Calculated properties

## Si$_{52}$N$_{56}$H$_{16}$ model of Si-rich a-SiN:H with 13% hydrogen content, reaction Si-H + HBr → Si-Br + H2 of one molecule with one Si-H bond, at one 1.48 Å bond picked for a low transition state, with the attacked Si bonded to 1 H and 3 N, and the leaving H to 1 Si, before the molecule comes
r2SCAN+rVV10 results
remark: the glass is a bond-switching model
partial charge of the attacked silicon from Bader analysis: 2.98 e
net Bader charge on the departing H: -0.67 e